First-principles data

H-terminated Ge(100)-(2×1) (one H per dimer atom), band of the umbrella of CH3 bonded to C (mixed with the wag of CH2 bonded to C and N; one mode per cell) at the reacting site after the step Ge-H* + Hf(NEtMe)4 → Ge-NEtMe* + HfH(NEtMe)3, 1.3 nm² cell
functional: rev-vdW-DF2
remark: the product may have lower forms
harmonic wavenumber: 1348 cm-1

surface-hydroxylated (0001) α-Al2O3 (areal density of bridging OH = 15.3 nm⁻²), C atom (in C2H6AlO; bonded to 3 H and Al) of the adsorbed product of the step O-AlMe2* + H2O2 → O-AlMe(OMe)* + H2O (earlier: AlMe3 monomer binds at O-H and loses Me as CH4), coverage 0.73 per nm²
functional: r2SCAN ΔSCF on r2SCAN+rVV10 geometries
remark: not checked against measurements; the product may have lower forms
core-level C 1s binding-energy shift (relative to C bonded to 3 H and Al in gaseous AlMe3): -1.68 eV
initial-state part of the C 1s shift (relative to C bonded to 3 H and Al in gaseous AlMe3): -0.85 eV
final-state (screening) part of the C 1s shift (relative to C bonded to 3 H and Al in gaseous AlMe3): -0.83 eV

Ru2Al3 (I4/mmm), free-standing 1.34 nm diameter [100] nanowire, 32 atoms per repeat, as Al19Ru13
functional: PBEsol on rescaled r2SCAN geometries
remark: its moments gain little, and may vanish with more k-points
largest atomic magnetic moment: 0.10 μB
lowest atomic magnetic moment (negative if opposed to the largest): 0.00 μB
net sum of the atomic magnetic moments (per 32-atom cell): 0.13 μB

substitutional Ti on the Ru site of the Σ9(221)[1-10] symmetric tilt grain boundary in CsCl-type RuAl, 3.75 solute atoms per nm²
functional: DFT (r2SCAN)
shortest Ti-Al distance: 2.61 Å
shortest Ti-Ru distance: 2.64 Å
Bader charge of the Ti solute: 1.25 e
expansion normal to the boundary, relative to the clean one: 0.10 Å

lone Cu adatom on two epitaxial Ru monolayers strained to the in-plane lattice of the underlying Pt(111)
functional: DFT (PBEsol)
remark: the same calculation in r2SCAN+rVV10 missed its lab check on metal adatoms; the added element's arrangement is assumed
adsorption energy from the free atom (negative if bound): -3.540 eV

rhombohedral LAO (R-3c), F-Mg pair (F_O–Mg_Al), in its lowest form at each charge
functional: hybrid DFT (HSE06)
remark: rough, as the host's stress is far from linear; the supercell may bias an open shell's anisotropy; not checked against measurements
lowest principal value of the elastic dipole (positive if it expands the crystal) (charge +1, Fermi level at the valence band top): 3.1 eV
middle principal value of the elastic dipole (positive if it expands the crystal) (charge +1, Fermi level at the valence band top): 12.1 eV
highest principal value of the elastic dipole (positive if it expands the crystal) (charge +1, Fermi level at the valence band top): 13.9 eV

HfZrO4 (Pc), Au on Hf's site, net spin 0 μB at charge +1 and 1 μB at charge 0
functional: hybrid DFT (HSE06)
remark: the host also self-traps holes; such energies were too low in their lab check
vertical photoionization energy (hole release from charge +1): 3.02 eV

gaseous AsH2(NiPr2), name: (diisopropylamino)arsine
functional: G0W0@ωB97X-D3(BJ)//ωB97X-D3(BJ)
remark: not checked against measurements
binding energy of occupied level 16 (counted from the highest, with levels of like energy grouped): 20.3 eV
binding energy of occupied level 17 (counted from the highest, with levels of like energy grouped): 22.3 eV
binding energy of occupied level 18 (counted from the highest, with levels of like energy grouped): 23.4 eV
binding energy of occupied level 19 (counted from the highest, with levels of like energy grouped): 24.9 eV
binding energy of occupied level 20 (counted from the highest, with levels of like energy grouped): 27.7 eV

single Hf atom on free-standing ML 1T-TiS2 with a top-bottom S vacancy pair at the shortest possible separation
functional: RPBE on r2SCAN+rVV10 geometries
remark: not checked against measurements; the empty opening is metastable; a trap on the path costs more to leave
barrier to pass through the sheet from where it lands: 0.45 eV

Pca2₁ HfO2 with 6.25% La on cation sites and 3.12% H on anion sites, stress-free, one quasi-random Hf30La2O62H2 cell, uniform polarization reversal with oxygen crossing the cation planes, through Pbcm
functional: DFT (r2SCAN)
remark: not checked against measurements
switching barrier: 166.9 meV per formula unit
energy of the reversed state relative to the start, with the dopants left in place: -0.1 meV per formula unit
spontaneous polarization (half the charge switched along c): 67.8 μC/cm²

CH3CHI adsorbed on Ru(0001) precovered with trimethylenemethane at 2.9 per nm², 1.02 nm² cell, tmm: trimethylenemethane
functional: r2SCAN+rVV10//rev-vdW-DF2
remark: the same calculation in rev-vdW-DF2 missed its lab check on clean surfaces
formation energy (against CH4(g), HI(g) and H2(g)): 1.55 eV
change in adsorption energy from the clean surface (positive if weaker): -0.38 eV

orthorhombic hafnia (HfO2) (Pca21), W incorporated on the Hf sublattice (W_Hf), net spin 3 μB at charge -1 and 2 μB at charge -2
functional: DD-r2SCAN
remark: one charge is never the lowest (negative U); from an extrapolated curve; such values missed their lab check
relaxation energy (charge -2, from the geometry of charge -1): 1.31 eV
Huang Rhys factor (charge -2, from the geometry of charge -1): 47